Calculated properties

[r²SCAN] La₃Pd₄Zn₄ (space group Immm, No. 71), (011) facet, LaZn-terminated, with Pd beneath: surface energy = 1.00 J/m2
[r2SCAN+rVV10 with HSE06 band edges] Mg₃ZnTe₄ (space group P4̄3m, No. 215), vanadium replacing Mg: (+/0) defect level above the top of the valence band = 1.21 eV, donor ionization energy (+/0) = 1.61 eV, acceptor ionization energy (0/−) = 2.72 eV, (0/−) defect level below the bottom of the conduction band = 0.10 eV